{"formula": "Ge2W3Zr", "sg": "I4mm, tetragonal", "xc": "PET-MAD-S 1.6 (machine-learned potential)", "remark": "doubtful: it relaxed to a cell whose proportions differ from the given one's by over 8%", "C11 [GPa]": 150.7, "C12 [GPa]": 225.0, "C13 [GPa]": 149.4, "C33 [GPa]": 350.2, "C44 [GPa]": 53.77}